Simulation summary

According to LDA, orthorhombic Ni-Cu-Al compound Ni3Cu3Al2 [Pmm2] (same cell size and shape as Ni3Cu3Sn2) has a mean density of states in a window of roughly ±0.2 eV centred on E_F of 0.546 states/eV per atom.

At the PBEsol level, AuTlSe2 [I-4m2] shows a mean density of states in a window of roughly ±0.2 eV centred on E_F of 0.701 states/eV per atom and an average band velocity magnitude at E_F of 4.351 10⁵ m/s.